DFT results

* ordered Fe3Sn0.5Si0.5 (P4/mmm), FM ordering: r2SCAN-L net magnetization 1.58 μB/atom